Computed values

amorphous InGaZnO4 (cooled at 3 K/ps), metal atom (of those within 4 Å) whose 1s level changes most at an O vacancy (charge +2)
functional: r2SCAN
remark: such values missed their lab check; a learned potential made the glass; some sites aren't minima in HSE06; some sites include a lasting rearrangement of the glass
⁷¹Ga nuclear quadrupole coupling constant C_Q (mean absolute value, 6 sites with Ga in that position): 36.0 MHz
smallest magnitude of the ⁷¹Ga quadrupole coupling constant C_Q over 6 sites where the metal is Ga: 10.5 MHz
highest gallium-71 quadrupolar coupling magnitude C_Q across 6 sites where the atom is gallium: 65.8 MHz
1σ dispersion of the absolute quadrupole coupling constant C_Q of gallium-71 over 6 sites occupied by gallium: 23.5 MHz

transition state of the gas-phase reaction Hf(CH3)2Cp2 + HOSiH2OSiH2OH → Hf(OSiH2OSiH2OH)(CH3)2Cp + CpH, singlet path; second reactant: a molecular model of a pair of neighbouring silanols; surface modeled: silica
functional: ωB97X-D3(BJ)
remark: another of the model's groups binds in the highest saddle, which may lie too low
absolute value of the imaginary frequency: 1104 cm⁻¹
additional inter-reactant Hf–O bond distance: 2.34 Å
Hf–O Mayer BO (additional inter-reactant bond): 0.35
additional inter-reactant C–H bond distance: 1.89 Å
C–H Mayer BO (additional inter-reactant bond): 0.16
Hirshfeld partial charge summed over the first reactant's atoms: -0.05 e

hydroxylated m-HfO2(-111) with terminal and bridging OH coverages of 2.3 and 2.3 nm⁻², surface Hf atom (bonded to 6 O and H; 1.6 Å below the adsorbate-free surface's top heavy atom; one of 2 alike) beside intact adsorbed SiH4, coverage = 0.76/nm2
functional: r²SCAN+rVV10
shortest Hf–O bond length: 2.00 Å
Hf-O bond length (max): 2.30 Å
Hf-H bond distance: 2.05 Å

intermediate in the aqueous cleavage of the Hf-N bond of Hf(OH)3-NH2 (a cluster model of the oxidised surface of a nitride of Hf) by HF, 3 further explicit waters, etchant at 1 mol/L, a path on which the metal first binds the new group; at this point: with the bond whole and a new group other than water on the metal
functional: ωB97M-V/SMD//B3LYP-D4
Hf-N WBO (bond to leaving group): 0.33
intrinsic atomic orbital (IAO) charge on the Hf center: 1.73 e
charge of the departing N atom in the intrinsic atomic orbital basis: -0.80 e
Hf–F Wiberg index for the newly created bond: 0.61

gaseous InF(OH), name: fluoro(hydroxo)indium
functional: ωB97X-D3(BJ)
harmonic frequency ω_1 (of 6 modes, lowest first): 130 cm⁻¹
harmonic frequency ω_2 (of 6 modes, lowest first): 277 cm⁻¹
harmonic frequency ω_3 (of 6 modes, lowest first): 556 cm⁻¹
harmonic frequency ω_4 (of 6 modes, lowest first): 575 cm⁻¹
harmonic frequency ω_5 (of 6 modes, lowest first): 772 cm⁻¹
harmonic frequency ω_6 (of 6 modes, lowest first): 3879 cm⁻¹

clean W(110), reaction Ru(dmbd)(CO)3 → Ru(dmbd)(CO)2* + CO* (dissociative adsorption; dmbd = 2,3-dimethylbutadiene), cell cross-section 1.13 nm² parallel to the surface
functional: r²SCAN+rVV10
R(Ru-C) in the transition-state geometry, bond broken: 2.79 Å
lower bound on the imaginary frequency of the transition state: 113 cm⁻¹

alpha-quartz SiO2 (space group P3_221), F_O-v_Si pair, charge -2, spin 1/2, about C1 symmetry, nucleus: Si with 4 O at 1.60 to 1.65 Å, 1.6 Å from the atom with the most spin
functional: r²SCAN on HSE06 geometries
remark: HSE06, which gave the structure, may spread the hole too far
atomic spin population (Voronoi partitioning): 0.003 electrons

beta-Si3N4, P_Si-H_i pair, total magnetization (μB): 0 for q = +2, 1 for q = +1, metastable minimum for q = +1
functional: r²SCAN + one-dimensional multiphonon theory with HSE06 coupling
remark: one charge is never the lowest (negative U); the pair isn't bound at some charges; such values missed their lab check badly, and real capture can be far faster
direct NMP hole capture cross section, 300 K, charge state +1: 6.3e-23 cm²

freestanding rutile-type TiO2 (P42/mnm) nanosheet with (110) faces and a thickness of 2 cation layers, adsorbate-free
functional: one-shot HSE06 on r²SCAN+rVV10 orbitals and geometries
remark: not checked against measurements; the k-mesh can miss a band edge
E_vac − E_VBM averaged over both surfaces: 8.52 eV

Mo (space group Im-3m), suspended (100)-oriented film, 1.1 nm in thickness,, 7 atomic layers thick, top surface covered by an ordered hydrogen overlayer at 10.1 atoms nm⁻²
functional: r2SCAN
perpendicular offset Δz of H above the highest-lying atom of the film: 1.04 Å
smallest H adatom–Mo nearest-neighbour separation: 1.89 Å

diamond cubic Si (space group Fd-3m), B_Si-Ni_i pair, charge -1, atom: Si with 1 B at 2.14 Å, 1 Ni at 2.37 Å and 3 Si at 2.37 to 2.43 Å, 2.1 Å from the defect
functional: HSE06 ΔSCF on r²SCAN geometries
remark: such values missed their lab check; one k-point can split like atoms by about 0.3 eV; the frozen core may make Si's shifts 10 to 20% too large
Si 2p core-level shift relative to the perfect crystal: -0.24 eV

amorphous 4:2:3 indium-gallium-zinc oxide, O atom (bonded to 3 In and 1 Zn; 3.75 Å from the defect) at interstitial H (charge -1; as H on metal; nearest metals In at 1.8 Å, Zn at 1.8 Å, Ga at 2.8 Å, In at 2.9 Å and Zn at 3.0 Å)
functional: LAK on r²SCAN geometries
remark: such values missed their lab check; a learned potential made the glass; usually not the lowest form at this charge
C_Q(¹⁷O): -2.53 MHz

AlH(CH2)(CH3) + HCl abstraction channel of the gas-phase Cl + AlH(CH3)2 reaction
functional: PBE0-D3(BJ)//ωB97X-D3(BJ)
enthalpy of reaction at 298 K: -23.8 kJ/mol

interstitial H near SiO2 on Si-strained Si0.5Ge0.5(001), 2.1 Å into the Si0.5Ge0.5 from interface 1, bonded to 2 Si at charge +1, bonded to 1 Si at charge -1, Fermi level at the VBM of Si0.5Ge0.5, against H2 molecules
functional: HSE06
remark: one site in one model; includes a wider rearrangement of the stack; not checked against measurements
defect formation energy in charge state 0: 1.48 eV

gas-phase reaction Rh(EtCp)(cod) → Rh(cyclo[C(CH2)CHCHCHCH])(cod) + CH3, cod: 1,5-cyclooctadiene
functional: a collision-limit estimate on PBE0-D3(BJ) with Lindemann falloff
remark: not checked against measurements
log₁₀ kub (s⁻¹), upper bound at T = 300 °C and p(N2) = 100 Pa: -10.0

MeNH2 adsorbed on bare TiN(100), coverage 0.86 per nm², intact
functional: r²SCAN+rVV10
remark: the program warned about an electronic state
adsorbate net charge from Bader analysis: 0.02 e
adsorbate-induced work-function shift, Δφ: -0.54 eV

gaseous NbO2Cl⁺, doublet, cation of: chlorodioxoniobium
functional: ωB97X-D3(BJ)
harmonic frequency ω_1 (of 6 modes, lowest first): 154 cm⁻¹
harmonic frequency ω_2 (of 6 modes, lowest first): 197 cm⁻¹
harmonic frequency ω_3 (of 6 modes, lowest first): 228 cm⁻¹
harmonic frequency ω_4 (of 6 modes, lowest first): 496 cm⁻¹
harmonic frequency ω_5 (of 6 modes, lowest first): 662 cm⁻¹
harmonic frequency ω_6 (of 6 modes, lowest first): 1073 cm⁻¹

acid ionization of [Sn(OH)(H2O)5]³⁺ in water to H⁺ and the conjugate base [Sn(OH)2(H2O)4]²⁺
functional: r²SCAN-D4/SMD//B3LYP-D4 with 12 explicit outer waters
remark: the same calculation in ωB97M-V/SMD missed its lab check; the method's mean absolute error on like measurements is 2.6 log units
−log Ka at 25 °C: -3.3

Ab Bc-stacked BN bilayer at 0° twist, biaxial strain ε = +1%, site order: bottom to top, uppercase = anion
functional: optB86b-vdW
remark: not checked against measurements; sensitive to the choice of valence shells
perpendicular distance between facing atomic planes of neighbouring layers: 3.267 Å

the aqueous cleavage of the Si-N bond of Si(OSiH3)3-NHSiH3 (a cluster model of silicon oxynitride) by HF, 3 further explicit waters, etchant at 1 mol/L, associative path
functional: ωB97M-V/C-PCM//B3LYP-D4
remark: this method missed its lab check
G(product complex) − G(separated reactants) at 25 °C: -10.3 kJ/mol

two H sitting in one O vacancy of amorphous In-Ga-Zn oxide having In:Ga:Zn = 3:1:1
functional: HSE06 (relaxed in HSE06)
remark: a learned potential made the glass; not checked against measurements; the RPA puts such levels lower in energy
standard deviation of the ε(+2/0) transition level across defect sites: 0.29 eV
standard deviation of the (+2/0) charge transition level over sites, after any downhill hop in each charge state: 0.36 eV

B4-type AlN with 25% of its cation sites occupied by In, columnar dopant ordering along the c axis, relaxed lattice, Al36In12N48 simulation cell, single ferroelectric domain
functional: r²SCAN+rVV10
clamped-ion term e33^(0): -0.54 C m⁻²
internal-strain contribution to the piezoelectric constant e33: 1.93 C m⁻²
frozen-ion elastic constant C33: 437 GPa

gaseous TeHEt, name: ethylhydridotellurium
functional: ωB97X-D3(BJ)
ZPVE: 1.976 eV

Pca2₁ ZrO2 with 6.25% Ga on cation sites and 3.12% F on anion sites, σ = 0, single SQS configuration, Zr30Ga2O62F2
functional: r²SCAN+rVV10
remark: not checked against measurements
a lattice parameter: 5.282 Å
b-axis length: 5.051 Å
lattice parameter c: 5.074 Å